DFT-HSE06 run on AgCdGaTe3 in P1, #1, Cm-ordered, unlike-pair fraction 71% finished: unit-cell edge length a = 4.458 Å, lattice parameter b = 6.480 Å, c-axis lattice parameter = 7.793 Å, ρ = 5.748 g cm⁻³, average nearest-neighbor distance = 2.682 Å
DFT-HSE06 run on Ag5PO4F2 in Amm2, #38, [100] axis strained uniaxially by +3% finished: unit-cell edge length a = 7.013 Å, lattice parameter b = 9.048 Å, c-axis lattice parameter = 5.513 Å, ρ = 6.383 g cm⁻³, average nearest-neighbor distance = 2.003 Å, d_min(F–first shell) = 2.329 Å
DFT-PBEsol run on Ti2NbCo3 in Amm2, #38, under 5 GPa finished: unit-cell edge length a = 4.225 Å, lattice parameter b = 2.651 Å, c-axis lattice parameter = 13.84 Å, ρ = 7.829 g cm⁻³, average nearest-neighbor distance = 2.469 Å, d_min(Ti–first shell) = 2.394 Å
DFT-r2SCAN run on Nb3VAs4Te4 in C2, #5 finished: unit-cell edge length a = 6.554 Å, lattice parameter b = 12.85 Å, c-axis lattice parameter = 6.556 Å, ρ = 7.417 g cm⁻³, average nearest-neighbor distance = 2.708 Å, cell angle beta (conventional cell) = 112.4 degrees
DFT-PBEsol run on gamma-MnS in P63mc, #186 (remark: not the ground state) finished: unit-cell edge length a = 3.934 Å, c-axis lattice parameter = 6.338 Å, ρ = 3.401 g cm⁻³, average nearest-neighbor distance = 2.397 Å, d_min(Mn–first shell) = 2.397 Å, maximum first-shell bond length around manganese = 2.405 Å [experiment: a = 3.99, c = 6.47 Å (γ, B4), density 3.248 g/cm³ (wurtzite)]
DFT-r2SCAN run on In2GaAlSb2As2 in Cm finished: unit-cell edge length a = 14.37 Å, lattice parameter b = 4.328 Å, c-axis lattice parameter = 7.492 Å, ρ = 5.212 g cm⁻³, average nearest-neighbor distance = 2.564 Å, cell angle beta (conventional cell) = 100.2 degrees
DFT-PBEsol run on CsNiRhCl6 in P-31m, #162 finished: unit-cell edge length a = 6.113 Å, c-axis lattice parameter = 15.65 Å, ρ = 3.325 g cm⁻³, average nearest-neighbor distance = 2.439 Å, d_min(Ni–first shell) = 2.332 Å, maximum first-shell bond length around nickel = 2.332 Å
DFT-r2SCAN run on Pd5ZnBi in P4/mmm, +2% biaxial strain in the (001) plane finished: unit-cell edge length a = 4.026 Å, c-axis lattice parameter = 7.475 Å, ρ = 11.05 g cm⁻³, average nearest-neighbor distance = 2.731 Å, d_min(Zn–first shell) = 2.725 Å, maximum first-shell bond length around zinc = 2.847 Å